Calculated properties

Calculations on Ir_Fe in ε-FeSi (space group P2_13, No. 198) (1 of 16 replaced) with r2SCAN (remark: doubtful: the cells may be in different spin or electronic states, so their differences needn't come from the stated change) yield a substitution energy of -0.84 eV.
With PBEsol, we obtain for S substituting for O in rutile VO2 (space group P42/mnm) (1 in 16) a substitution energy of 3.94 eV.
With MACE-MPA-0 (machine-learned potential), we obtain for P_Se (site 5 of 5) in monoclinic SnGe5SSe5 (space group Pm, No. 6) (1 of 10 replaced) a substitution energy of 0.82 eV.
With r2SCAN+rVV10+SOC, we obtain for Cl substituting for Te (site 1 of 3) in TiSn3S4Te4 (space group Cm) (1 in 8) a substitution energy of -1.57 eV.
With PBEsol, we obtain for Sb_Sn in hexagonal SnNiNb (space group P6_3/mmc, No. 194) (1 of 12 replaced) a substitution energy of 0.06 eV.
Calculations on Bi_Mg (site 2 of 2) in trigonal Mg2SiO4 (space group P-3m1, No. 164) (1 of 12 replaced) with HSE06 yield a substitution energy of 8.13 eV.
Calculations on Ga substituting for Si (6-fold site) in SrAu3Si2 (space group P-1) (1 in 8) with r2SCAN+SOC (remark: doubtful: it includes the strain energy of another functional's geometry) yield a substitution energy of -0.37 eV.
Calculations on As substituting for O (site 3 of 4) in Bi2Al4O9 (space group Pbam) (1 in 18) with PBEsol yield a substitution energy of 7.61 eV.
Calculations on As_Sn in trigonal SnIrLa (space group P31m, No. 157) (1 of 9 replaced) with r2SCAN yield a substitution energy of -0.19 eV.
Calculations on Ag_Pt in hexagonal PtLaAs (space group P6_3/mmc, No. 194) (1 of 8 replaced) with MS-PBEl (remark: doubtful: it includes the strain energy of another functional's geometry) yield a substitution energy of 1.45 eV.
Calculations on Ge substituting for Al in Li5AlS4 (space group P21/m) (1 in 4) with PBEsol yield a substitution energy of 3.03 eV.
With PBEsol, we obtain for Mg_Na (site 1 of 2) in rhombohedral CdPbNa2Cl6 (space group R3, No. 146) (1 of 8 replaced) (remark: doubtful) a substitution energy of 1.07 eV.
Calculations on Cd_Ag in orthorhombic Sn5Ag (space group Fmmm, No. 69) (1 of 4 replaced) with rev-vdW-DF2 (remark: doubtful: it includes the strain energy of another functional's geometry) yield a substitution energy of 0.08 eV.
With PBEsol, we obtain for Cu_Pt in cubic PtRh7 (space group Fm-3m, No. 225) (1 of 4 replaced) a substitution energy of 0.53 eV.
Calculations on Pb_In in cubic HInO2 (space group P2_13, No. 198) (1 of 8 replaced) with PBEsol (remark: doubtful: the cell isn't fully relaxed) yield a substitution energy of 2.17 eV.
Calculations on Sb_Se in trigonal Th2N2Se (space group P-3m1, No. 164) (1 of 6 replaced) with PET-OMat-S (machine-learned potential) yield a substitution energy of 3.19 eV.